Relaxed structures from a DFT study of interstitial Mg at the perfect screw dislocation in BN (F-43m)

They can include metastable forms and reference structures, such as a clean host or a free molecule. Learned potentials proposed many of the starting structures, and made any amorphous part.

The defect in the perfect supercell (B288MgN288), relaxed in r2SCAN:
577
Lattice="13.2641 -12.5055 0 13.2641 12.5055 0 0 0 10.2107" pbc="T T T"
N 13.267 -10.926 -0.001
B 14.741 -10.413 0
N 14.739 -8.851 0.001
N 10.316 -8.833 0.002
B 11.792 -8.318 0.001
B 16.21 -8.337 0.002
N 7.366 -6.762 0
N 11.791 -6.762 0
N 16.209 -6.773 0.002
B 17.678 -6.259 0.005
B 8.84 -6.241 0
B 13.265 -6.245 0.001
N 8.841 -4.684 0
N 13.266 -4.686 0
N 17.678 -4.69 0.006
B 5.892 -4.166 -0.001
B 10.315 -4.165 0
B 14.738 -4.167 0.001
B 19.135 -4.169 0.018
N 5.892 -2.605 -0.001
N 10.317 -2.608 0
N 14.741 -2.607 0
N 19.159 -2.602 0.001
N 23.598 -2.561 0.011
B 7.366 -2.087 0
B 11.791 -2.088 0.001
B 16.212 -2.084 0.001
B 20.627 -2.064 0.009
N 2.946 -0.519 0
N 7.366 -0.528 0.001
N 11.793 -0.532 0.001
N 16.215 -0.523 0
N 20.632 -0.499 0.003
B 4.419 -0.003 0
B 8.842 -0.011 0.001
B 13.268 -0.011 0.002
B 17.686 0.004 0
B 22.09 0.078 0.027
N 8.841 1.546 0.003
N 13.271 1.543 0.004
N 4.419 1.56 0.001
N 17.687 1.565 -0.001
N 22.096 1.614 0.014
B 5.892 2.073 0.001
B 10.32 2.06 0.004
B 14.742 2.075 0.002
B 19.156 2.096 0.001
B 23.581 2.121 0.006
N 5.89 3.636 0.002
N 10.321 3.612 0.009
N 14.744 3.636 0.003
N 19.158 3.656 -0.001
B 7.365 4.142 0.003
B 11.804 4.124 0.016
B 16.214 4.166 0.001
B 20.628 4.187 0.001
N 7.361 5.713 0.004
N 11.805 5.675 0.036
N 16.215 5.729 0.001
B 8.843 6.19 0.007
B 13.274 6.229 0.009
B 17.684 6.255 -0.001
N 8.841 7.792 0.004
N 13.273 7.809 0.005
B 14.744 8.334 0.001
B 11.813 10.442 0
B 10.377 8.248 0.131
B 12.529 -10.407 1.276
N 16.947 -8.858 1.277
N 12.527 -8.846 1.276
B 9.576 -8.317 1.278
B 14.001 -8.33 1.277
N 9.578 -6.761 1.277
N 14.001 -6.768 1.277
N 18.42 -6.777 1.279
B 15.473 -6.251 1.278
B 6.629 -6.243 1.276
B 11.052 -6.243 1.277
N 6.629 -4.684 1.276
N 11.053 -4.685 1.276
N 15.474 -4.689 1.278
N 19.896 -4.692 1.279
B 8.103 -4.164 1.276
B 12.528 -4.166 1.277
B 16.943 -4.168 1.281
B 21.364 -4.167 1.296
N 3.682 -2.604 1.275
N 8.104 -2.606 1.276
N 12.529 -2.609 1.277
N 16.95 -2.605 1.278
N 21.373 -2.6 1.273
B 5.156 -2.084 1.276
B 9.579 -2.087 1.277
B 14.003 -2.088 1.277
B 18.42 -2.079 1.28
B 22.842 -2.062 1.287
N 0.737 -0.513 1.275
N 5.156 -0.523 1.276
N 9.58 -0.53 1.277
N 14.006 -0.531 1.277
N 18.423 -0.517 1.277
N 22.84 -0.495 1.277
B 2.212 0.003 1.276
B 6.63 -0.006 1.277
B 11.056 -0.012 1.278
B 15.477 -0.004 1.277
B 19.891 0.015 1.281
B 24.32 0.022 1.277
N 11.058 1.544 1.28
N 2.21 1.568 1.276
N 6.63 1.556 1.277
N 15.48 1.556 1.276
N 19.893 1.577 1.278
N 24.317 1.583 1.276
B 3.684 2.083 1.277
B 8.106 2.07 1.278
B 12.535 2.063 1.281
B 16.949 2.085 1.276
B 21.362 2.118 1.284
N 8.105 3.633 1.279
N 12.538 3.617 1.284
N 16.951 3.647 1.276
N 21.364 3.671 1.28
B 9.585 4.14 1.283
B 5.156 4.162 1.278
B 14.008 4.154 1.28
B 18.421 4.175 1.276
N 9.583 5.711 1.285
N 14.01 5.721 1.279
N 18.422 5.736 1.275
B 6.63 6.241 1.283
B 11.072 6.199 1.3
B 15.48 6.248 1.278
N 11.077 7.79 1.321
N 15.478 7.815 1.277
B 12.556 8.335 1.288
B 16.948 8.338 1.276
N 12.532 9.906 1.277
B 14.007 10.426 1.277
N 25.053 -0.507 2.55
B 13.265 -12.496 2.552
N 13.263 -10.932 2.551
B 14.738 -10.416 2.552
N 14.737 -8.853 2.552
N 10.314 -8.842 2.551
B 11.789 -8.325 2.552
B 16.211 -8.336 2.553
N 7.365 -6.761 2.552
N 11.79 -6.765 2.552
N 16.211 -6.772 2.553
B 17.683 -6.255 2.555
B 8.839 -6.241 2.552
B 13.263 -6.247 2.553
N 8.841 -4.684 2.552
N 13.264 -4.688 2.553
N 17.686 -4.69 2.554
B 5.892 -4.165 2.552
B 10.315 -4.165 2.553
B 14.737 -4.168 2.554
B 19.158 -4.168 2.559
N 5.893 -2.604 2.552
N 10.317 -2.607 2.553
N 14.74 -2.608 2.553
N 19.161 -2.603 2.553
N 23.58 -2.595 2.553
B 2.947 -2.083 2.553
B 7.367 -2.085 2.552
B 11.791 -2.088 2.553
B 16.212 -2.084 2.554
B 20.632 -2.076 2.558
N 2.946 -0.518 2.552
N 7.367 -0.525 2.553
N 11.794 -0.532 2.553
N 16.214 -0.523 2.553
N 20.632 -0.511 2.552
B 4.42 -0.001 2.553
B 8.843 -0.008 2.553
B 13.269 -0.011 2.553
B 17.684 0.004 2.553
B 22.104 0.023 2.555
N 13.272 1.544 2.552
N 4.42 1.562 2.553
N 8.843 1.552 2.553
N 17.685 1.566 2.552
N 22.102 1.586 2.551
B 5.894 2.078 2.553
B 10.321 2.068 2.555
B 14.742 2.076 2.553
B 19.155 2.095 2.553
B 23.578 2.104 2.552
N 5.894 3.642 2.553
N 10.321 3.629 2.555
N 14.746 3.637 2.552
N 19.157 3.657 2.552
B 11.802 4.145 2.56
B 7.37 4.157 2.556
B 16.214 4.167 2.552
B 20.627 4.188 2.553
N 7.369 5.725 2.555
N 11.799 5.711 2.554
N 16.217 5.73 2.551
B 8.849 6.237 2.563
B 13.273 6.239 2.558
B 17.685 6.255 2.552
N 8.845 7.813 2.556
N 13.273 7.814 2.555
N 17.685 7.818 2.552
B 10.322 8.334 2.585
B 14.743 8.336 2.555
N 14.739 9.904 2.552
B 11.794 10.431 2.556
B 12.527 -10.407 3.827
N 16.946 -8.858 3.829
N 12.527 -8.846 3.827
B 9.576 -8.318 3.826
B 14.001 -8.33 3.828
N 9.577 -6.761 3.827
N 14.001 -6.768 3.828
N 18.419 -6.777 3.829
B 15.474 -6.251 3.829
B 6.628 -6.243 3.828
B 11.052 -6.243 3.828
N 6.629 -4.684 3.828
N 11.053 -4.685 3.828
N 15.475 -4.689 3.829
N 19.897 -4.691 3.831
B 8.103 -4.164 3.828
B 12.527 -4.166 3.829
B 16.947 -4.168 3.829
B 21.374 -4.171 3.836
N 3.683 -2.603 3.828
N 8.104 -2.606 3.829
N 12.529 -2.608 3.829
N 16.951 -2.605 3.829
N 21.371 -2.599 3.83
B 5.155 -2.084 3.829
B 9.579 -2.086 3.829
B 14.003 -2.087 3.829
B 18.423 -2.08 3.83
B 22.844 -2.062 3.833
N 0.736 -0.511 3.827
N 5.156 -0.522 3.828
N 9.58 -0.529 3.828
N 14.005 -0.53 3.829
N 18.422 -0.517 3.828
N 22.839 -0.494 3.821
B 2.21 0.004 3.828
B 6.63 -0.005 3.829
B 11.056 -0.01 3.828
B 15.476 -0.002 3.829
B 19.893 0.011 3.828
B 24.316 0.021 3.827
N 11.058 1.545 3.827
N 2.21 1.568 3.828
N 6.63 1.556 3.829
N 15.478 1.558 3.829
N 19.893 1.575 3.826
N 24.316 1.583 3.826
B 3.683 2.084 3.829
B 8.106 2.073 3.83
B 12.535 2.069 3.826
B 16.948 2.086 3.829
B 21.364 2.111 3.824
N 8.104 3.635 3.829
N 12.539 3.616 3.821
N 16.95 3.648 3.828
N 21.364 3.668 3.825
B 5.156 4.163 3.829
B 9.585 4.151 3.833
B 14.004 4.159 3.826
B 18.419 4.176 3.828
N 9.582 5.716 3.83
N 14.016 5.724 3.822
N 18.421 5.737 3.828
B 6.629 6.245 3.832
B 15.475 6.249 3.827
N 11.057 7.82 3.83
N 15.479 7.816 3.827
B 12.53 8.338 3.836
B 16.947 8.338 3.828
N 12.527 9.912 3.828
B 14 10.427 3.83
B 11.076 6.225 3.86
B 13.266 -12.489 5.104
N 13.265 -10.926 5.103
B 14.739 -10.413 5.104
N 14.738 -8.85 5.104
N 10.315 -8.836 5.101
B 11.79 -8.32 5.103
B 16.21 -8.336 5.104
N 7.365 -6.761 5.103
N 11.79 -6.763 5.104
N 16.21 -6.772 5.105
B 17.681 -6.256 5.104
B 8.839 -6.241 5.104
B 13.264 -6.246 5.104
N 8.841 -4.684 5.104
N 13.265 -4.687 5.105
N 17.683 -4.69 5.104
B 5.891 -4.165 5.105
B 10.315 -4.164 5.105
B 14.738 -4.167 5.104
B 19.155 -4.17 5.103
N 5.891 -2.605 5.105
N 10.316 -2.607 5.105
N 14.74 -2.607 5.105
N 19.161 -2.602 5.105
N 23.576 -2.565 5.1
B 2.944 -2.083 5.104
B 7.366 -2.086 5.105
B 11.791 -2.087 5.105
B 16.212 -2.083 5.104
B 20.637 -2.075 5.105
N 2.947 -0.518 5.104
N 7.366 -0.528 5.105
N 11.793 -0.53 5.105
N 16.214 -0.522 5.105
N 20.63 -0.505 5.1
N 25.054 -0.493 5.103
B 4.419 -0.002 5.104
B 8.842 -0.009 5.104
B 13.267 -0.008 5.104
B 17.684 0.004 5.104
B 22.098 0.049 5.089
N 8.841 1.547 5.104
N 13.27 1.547 5.103
N 4.418 1.561 5.104
N 17.685 1.566 5.104
N 22.098 1.603 5.092
B 5.891 2.075 5.105
B 10.322 2.068 5.101
B 14.739 2.079 5.104
B 19.155 2.096 5.102
B 23.578 2.114 5.098
N 5.888 3.638 5.105
N 10.319 3.617 5.097
N 14.742 3.639 5.104
N 19.157 3.657 5.103
B 7.363 4.15 5.106
B 11.801 4.17 5.096
B 16.21 4.168 5.104
B 20.627 4.187 5.101
N 7.357 5.719 5.104
N 11.824 5.681 5.056
N 16.212 5.73 5.104
B 8.842 6.215 5.102
B 13.237 6.231 5.101
B 17.681 6.255 5.105
N 8.848 7.808 5.108
N 13.271 7.82 5.098
N 17.683 7.818 5.105
B 14.734 8.335 5.101
B 10.331 8.358 5.102
N 14.737 9.907 5.104
B 11.79 10.444 5.106
N 22.823 -0.43 6.348
N 11.109 7.875 6.288
B 12.533 -10.394 6.379
N 16.945 -8.859 6.381
N 12.53 -8.838 6.38
B 9.577 -8.314 6.378
B 14.003 -8.325 6.38
N 9.578 -6.759 6.38
N 14.002 -6.766 6.381
N 18.413 -6.781 6.381
B 6.627 -6.244 6.38
B 11.053 -6.241 6.38
B 15.474 -6.25 6.38
N 6.629 -4.685 6.381
N 11.053 -4.684 6.381
N 15.475 -4.688 6.381
N 19.887 -4.696 6.379
B 8.102 -4.164 6.381
B 12.528 -4.165 6.381
B 16.944 -4.168 6.378
B 21.363 -4.183 6.359
N 3.68 -2.605 6.381
N 8.103 -2.606 6.381
N 12.529 -2.607 6.381
N 16.949 -2.604 6.38
N 21.379 -2.595 6.387
B 5.153 -2.086 6.381
B 9.578 -2.087 6.381
B 14.003 -2.086 6.381
B 18.419 -2.079 6.377
B 22.854 -1.991 6.366
N 0.744 -0.5 6.379
N 5.153 -0.526 6.381
N 9.579 -0.53 6.381
N 14.005 -0.528 6.381
N 18.423 -0.516 6.38
B 2.212 0.008 6.379
B 6.627 -0.01 6.381
B 11.055 -0.009 6.381
B 15.476 -0.002 6.381
B 19.892 0.018 6.373
B 24.322 0.054 6.372
N 6.623 1.547 6.381
N 11.056 1.545 6.38
N 2.212 1.572 6.38
N 15.478 1.559 6.381
N 19.893 1.579 6.377
N 24.319 1.605 6.376
B 3.683 2.083 6.38
B 8.098 2.06 6.381
B 12.532 2.069 6.377
B 16.948 2.086 6.381
B 21.362 2.121 6.37
N 8.088 3.608 6.381
N 12.537 3.618 6.376
N 16.949 3.648 6.381
N 21.365 3.673 6.376
B 9.57 4.113 6.363
B 5.152 4.157 6.381
B 13.999 4.158 6.379
B 18.419 4.175 6.38
N 9.511 5.628 6.359
N 14.003 5.719 6.38
N 18.42 5.736 6.381
B 6.621 6.231 6.381
B 15.468 6.248 6.378
N 15.472 7.814 6.38
B 16.943 8.336 6.38
B 12.53 8.357 6.366
N 12.533 9.939 6.381
B 14 10.438 6.38
B 10.891 6.269 6.665
B 10.399 7.505 7.519
B 19.138 -4.169 7.641
N 23.596 -2.238 7.629
B 20.623 -2.063 7.639
B 22.09 0.085 7.626
N 22.097 1.618 7.648
B 8.818 6.143 7.647
N 8.768 7.693 7.624
B 11.799 10.512 7.641
B 13.282 -12.461 7.655
N 13.278 -10.906 7.657
B 14.745 -10.404 7.657
N 10.316 -8.83 7.656
N 14.742 -8.845 7.658
B 11.793 -8.316 7.656
B 16.211 -8.334 7.657
N 7.366 -6.762 7.657
N 11.791 -6.76 7.657
N 16.21 -6.771 7.658
B 17.678 -6.259 7.656
B 8.84 -6.241 7.657
B 13.265 -6.244 7.657
N 8.841 -4.684 7.657
N 13.266 -4.686 7.658
N 17.679 -4.691 7.656
B 5.89 -4.166 7.657
B 10.315 -4.164 7.657
B 14.738 -4.166 7.657
N 5.891 -2.607 7.657
N 10.316 -2.607 7.658
N 14.741 -2.607 7.658
N 19.156 -2.602 7.654
B 2.943 -2.084 7.657
B 7.365 -2.087 7.657
B 11.791 -2.087 7.658
B 16.212 -2.083 7.657
N 2.945 -0.52 7.657
N 7.365 -0.53 7.658
N 11.793 -0.531 7.658
N 16.215 -0.522 7.657
N 20.633 -0.495 7.652
N 25.092 -0.431 7.657
B 4.417 -0.005 7.657
B 8.841 -0.012 7.658
B 13.267 -0.008 7.657
B 17.685 0.005 7.656
N 8.839 1.542 7.659
N 13.269 1.547 7.658
N 4.415 1.556 7.658
N 17.687 1.566 7.657
B 5.886 2.067 7.658
B 10.318 2.061 7.658
B 14.739 2.077 7.658
B 19.156 2.096 7.655
B 23.583 2.126 7.652
N 5.88 3.624 7.659
N 10.317 3.609 7.658
N 14.741 3.638 7.659
N 19.158 3.657 7.657
B 7.35 4.127 7.658
B 11.814 4.113 7.658
B 16.21 4.167 7.657
B 20.628 4.187 7.656
N 11.845 5.628 7.705
N 7.329 5.678 7.668
N 16.211 5.729 7.658
B 13.27 6.217 7.656
B 17.681 6.255 7.657
N 13.26 7.807 7.653
N 17.682 7.817 7.657
B 14.733 8.333 7.653
N 14.734 9.904 7.657
Mg 9.766 8.917 8.618
B 12.54 -10.386 8.934
N 16.944 -8.861 8.936
N 12.533 -8.834 8.935
B 9.578 -8.315 8.934
B 14.005 -8.323 8.934
N 9.578 -6.76 8.934
N 14.003 -6.764 8.935
N 18.407 -6.788 8.939
B 6.628 -6.244 8.933
B 11.053 -6.241 8.934
B 15.475 -6.249 8.935
N 6.629 -4.685 8.934
N 11.054 -4.684 8.934
N 15.476 -4.688 8.935
N 19.845 -4.715 8.941
B 8.103 -4.165 8.934
B 12.528 -4.165 8.934
B 16.944 -4.167 8.935
N 3.681 -2.605 8.933
N 8.103 -2.607 8.934
N 12.529 -2.608 8.934
N 16.951 -2.605 8.934
N 21.351 -2.564 8.925
B 5.154 -2.086 8.934
B 9.578 -2.088 8.934
B 14.003 -2.086 8.934
B 18.42 -2.079 8.933
B 22.867 -1.763 8.897
N 0.74 -0.508 8.933
N 5.154 -0.526 8.934
N 9.579 -0.531 8.935
N 14.005 -0.529 8.934
N 18.425 -0.516 8.933
B 2.212 0.004 8.934
B 6.628 -0.01 8.934
B 11.055 -0.012 8.935
B 15.477 -0.003 8.934
B 19.893 0.018 8.932
B 24.353 0.085 8.932
N 6.626 1.549 8.935
N 11.056 1.541 8.937
N 2.211 1.569 8.934
N 15.478 1.557 8.934
N 19.895 1.579 8.934
N 24.328 1.618 8.936
B 3.682 2.08 8.935
B 8.101 2.061 8.935
B 12.534 2.06 8.94
B 16.949 2.085 8.934
B 21.362 2.12 8.935
N 8.096 3.614 8.938
N 12.539 3.606 8.947
N 16.95 3.647 8.934
N 21.366 3.671 8.934
B 9.577 4.116 8.943
B 5.148 4.152 8.936
B 14.006 4.151 8.938
B 18.42 4.175 8.934
N 14.01 5.718 8.942
N 18.421 5.736 8.933
B 6.607 6.203 8.936
B 15.476 6.247 8.936
N 15.473 7.814 8.933
B 12.553 8.321 8.928
B 16.945 8.337 8.933
N 12.516 9.909 8.928
B 14 10.427 8.929
B 21.229 -4.254 8.951
N 22.829 -0.345 8.957
N 9.566 5.658 8.96
B 11.082 6.14 8.954
N 11.121 7.69 8.982
B 13.272 -12.489 10.209
B 2.946 -2.084 10.209
N 25.059 -0.493 10.207
N 17.683 7.817 10.21
N 14.736 9.902 10.209
